First-principles data

[r²SCAN+U] tetragonal BaSrFe2O6 (P4/mmm, No. 123): E_f = -2.20 eV/atom
[r2SCAN] orthorhombic YPtSn4 (Cmcm, No. 63): E_f = -0.46 eV/atom
[r2SCAN] rhombohedral Cs2UTa3O12 (R-3m, No. 166): E_f = -2.92 eV/atom
[r2SCAN] triclinic Bi3OsO8 (P-1, No. 2): E_f = -1.22 eV/atom
[r2SCAN] tetragonal NbNi12Zn3 (P4/mmm, No. 123): E_f = -0.17 eV/atom
[r²SCAN+rVV10] tetragonal RbKCaCl4 (I4mm, No. 107): E_f = -2.50 eV/atom
[r2SCAN] tetragonal FeRh5Pt4 (P4/mmm, No. 123): E_f = -0.05 eV/atom
[r2SCAN] hexagonal Ir6Sn5B2 (P-62m, No. 189): E_f = -0.30 eV/atom
[r2SCAN] Pr3Sn (Pm-3m): E_f = -0.51 eV/atom
[r2SCAN] rhombohedral Ca2Pt3Cu (R-3m, No. 166): E_f = -0.89 eV/atom
[r²SCAN+rVV10] monoclinic Rb3Tl4Cl8 (C2/m, No. 12): E_f = -1.55 eV/atom
[r2SCAN] orthorhombic Ba4GeSb (Pnma, No. 62): E_f = -0.84 eV/atom
[r2SCAN] IrAl4Ge (I41/amd): E_f = -0.52 eV/atom
[r²SCAN+rVV10] monoclinic Rb2Hg2PtBr8 (C2/m, No. 12): E_f = -0.96 eV/atom
[r2SCAN] monoclinic Hf2Nb4In3C3 (C2/c, No. 15): E_f = -0.63 eV/atom
[r2SCAN] CeMnSe3 (P21/m): E_f = -1.47 eV/atom